Computed values

formula & symmetry & system & method & result \\
\hline
MgScPt & Pnma & - & PET-MAD-S 1.6 (machine-learned potential) & shear modulus (Hill average) 26.12 GPa; Young's modulus (Hill average) 71.08 GPa; Poisson's ratio (Hill average) 0.361; longitudinal speed of sound in a polycrystal 3.935 km/s; transverse speed of sound in a polycrystal 1.837 km/s; elastic Debye temperature 231.2 K \\
Fe3Ir & Pmmn, #59 & (100) slab, d_slab = 8.0 Å & HISS & net magnetic moment 2.58 μB/atom \\